Simulation summary

Compound & Symmetry & Method & Remark & ΔE$_{f}$ [eV atom⁻¹] \\
\hline
AgYPd$_{2}$ & P4/mmm, no. 123 & TM & - & -0.53 \\
ZrTiZn & I4mm, no. 107 & DFT-LDA & - & -0.15 \\
Ti$_{3}$Pd$_{3}$GeSi$_{2}$ & P$\bar{6}$2m, no. 189 & HSE06 hybrid DFT & doubtful: it includes the strain energy of another functional's geometry & -0.87 \\
NbCuRhAl & P4mm, no. 99 & OFR2 & - & -0.45 \\